DFT results

| crystal | system | method | remark | B–C distance (attacked atom to leaving atom) [angstrom] | B···F separation of the attacked centre and the guest molecule's F [angstrom] | separation between the incoming molecule's F and the transferred H [angstrom] | distance of the transferred hydrogen atom from the leaving carbon atom [angstrom] |
|---|---|---|---|---|---|---|---|
| a-SiBCN (8 at.% H, Si28B24N54C8H10 supercell) | reaction B-C + HF → B-F + H-C of one molecule with one B-C bond, at one 1.59 Å bond picked for a low transition state, with the attacked B bonded to 2 N and 1 C, and the leaving C to 3 B and 1 Si at angles of 99°, 116° and 126° to the bond, with the molecule beside it, before it reacts | r²SCAN+rVV10 | the glass is a bond-switching model | 1.59 | 4.45 | 0.98 | 4.96 |